Calculated properties

Calculations on monoclinic Cs2Te5 (space group C2/m, No. 12) with DFT-r2SCAN yield a conduction-band effective mass of 0.33 mₑ. With DFT-r2SCAN, we obtain for Al2GeS (space group I-42d) a conduction-band effective mass of 0.32 mₑ. With DFT-HSE06, we obtain for Cs2LiSb (space group F-43m) a conduction-band effective mass of 0.17 mₑ. With DFT-r2SCAN, we obtain for tetragonal Sc2CS (space group I-42d, No. 122) a conduction-band effective mass of 0.58 mₑ. Calculations on monoclinic Cs2HfCl4Br2 (space group C2/m, No. 12) with vdW-DF3-opt1 (remark: doubtful) yield a conduction-band effective mass of 1.86 mₑ. With DFT-r2SCAN, we obtain for orthorhombic Na2PtS2 (space group Immm, No. 71) (remark: doubtful) a conduction-band effective mass of 0.42 mₑ. With DFT-r2SCAN, we obtain for SrMgS2O8 (space group P-3m1) a conduction-band effective mass of 0.53 mₑ. Calculations on monoclinic Pb2ZnO2BrCl (space group Cm, No. 8) with vdW-DF3-opt2 yield a conduction-band effective mass of 0.45 mₑ. Calculations on NaGeP (space group R3m) with DFT-r2SCAN yield a conduction-band effective mass of 0.29 mₑ. With DFT-PBEsol, we obtain for monoclinic CsSnFBr2 (space group P21/m, No. 11) a conduction-band effective mass of 0.48 mₑ. With DFT-r2SCAN, we obtain for cubic Mg6PbO8 (space group Fm-3m, No. 225) a conduction-band effective mass of 0.37 mₑ. Calculations on orthorhombic Rb2PN5 (space group Fmmm, No. 69) with DFT-r2SCAN yield a conduction-band effective mass of 1.08 mₑ. With r2SCAN+D3(BJ)-ATM, we obtain for orthorhombic Sc5AlN6 (space group Cmmm, No. 65) a conduction-band effective mass of 0.26 mₑ. Calculations on trigonal SrGaPO (space group P3m1, No. 156) with PBEsol+D3(BJ) yield a conduction-band effective mass of 0.30 mₑ. With PBEsol+D4+SOC, we obtain for orthorhombic Al4PAsSb2 (space group Pmm2, No. 25) (remark: doubtful) a conduction-band effective mass of 0.33 mₑ. Calculations on Sc2ZnSiO6 (space group R3) with DFT-HSE06 yield a conduction-band effective mass of 0.53 mₑ. With DFT-r2SCAN, we obtain for tetragonal KBa2SbO (space group P4/mmm, No. 123) a conduction-band effective mass of 0.18 mₑ. Calculations on orthorhombic Hf2ZrRu3Fe3Si3 (space group Imm2, No. 44) with r2SCAN+rVV10 (remark: doubtful) yield a conduction-band effective mass of 0.79 mₑ. Calculations on orthorhombic GaAl3P3Sb (space group Pmm2, No. 25) with OFR2 (remark: doubtful) yield a conduction-band effective mass of 0.31 mₑ. With HSE06+D3(BJ), we obtain for orthorhombic TaNbF8 (space group Cmmm, No. 65) (remark: doubtful) a conduction-band effective mass of 0.84 mₑ. With vdW-DF2, we obtain for cubic Ba2ScAsO6 (space group Fm-3m, No. 225) a conduction-band effective mass of 0.58 mₑ. With BEEF-vdW, we obtain for Na5PS (space group P4/mmm) a conduction-band effective mass of 0.14 mₑ. Calculations on monoclinic SrCaSc2P2O2 (space group Pm, No. 6) with DFT (LDA) yield a conduction-band effective mass of 1.02 mₑ. Calculations on rhombohedral silver hexafluorotantalate (space group R-3m, No. 166) with DFT-r2SCAN yield a conduction-band effective mass of 0.71 mₑ. Calculations on CdHgZn2Te4 (space group Cm) with DFT-PBEsol yield a conduction-band effective mass of 0.04 mₑ. With r2SCAN+D3(BJ), we obtain for K4ZnBiSb (space group R3m) a conduction-band effective mass of 0.23 mₑ. Calculations on monoclinic magnesium tin nitride (space group Cm, No. 8) with DFT-r2SCAN yield a conduction-band effective mass of 0.15 mₑ. With vdW-DF3-opt1, we obtain for K2HfF4Cl2 (space group C2/m) a conduction-band effective mass of 3.19 mₑ. With r2SCAN+rVV10, we obtain for triclinic MgGa2SeSTe2 (space group P1, No. 1) (remark: doubtful) a conduction-band effective mass of 0.25 mₑ. With DFT (LDA), we obtain for trigonal PbCdSnS3 (space group P3m1, No. 156) (remark: doubtful) a conduction-band effective mass of 0.25 mₑ. With DFT-PBEsol, we obtain for trigonal Zn2SeTe (space group P3m1, No. 156) a conduction-band effective mass of 0.09 mₑ. Calculations on monoclinic MgCd2ZnS3O (space group Pm, No. 6) with rMS-RPBEl yield a conduction-band effective mass of 0.19 mₑ.